Within HSE06, Mo₂HfSi₂C₅ in #160 is found to have a formation energy of 0.27 eV/atom.

BiSnInAg₃ in #146 was studied in PBEsol, where its formation energy equals 0.04 eV/atom.

Within HSE06, Nb2Si in P-62m is found to have a formation energy of -0.61 eV/atom.

barium titanium selenide in #99 was studied in WC, where its formation energy equals -1.57 eV/atom.

Within r2SCAN, Al₅Cu₄Ni in #123 is found to have a formation energy of -0.30 eV/atom.

Within SevenNet-l3i5 (machine-learned potential), PtLaCa in #63 is found to have a formation energy of -0.80 eV/atom.

Within r2SCAN+rVV10, Sn5STe4 in R-3m (remark: doubtful: it includes the strain energy of another functional's geometry) is found to have a formation energy of -0.31 eV/atom.

Within r2SCAN, Ga₂Al₂P₃Bi in #156 is found to have a formation energy of -0.39 eV/atom.

Within r2SCAN, ScAuO2 in R-3m is found to have a formation energy of -2.46 eV/atom.

Sn2GePb5 in R3m was studied in r2SCAN, where its formation energy equals 0.18 eV/atom.

Within BEEF-vdW, NbTiGe₂As₂ in #99 is found to have a formation energy of -0.45 eV/atom.

SrCa3S4 in P4/mmm was studied in revTPSS (remark: doubtful: it includes the strain energy of another functional's geometry), where its formation energy equals -2.26 eV/atom.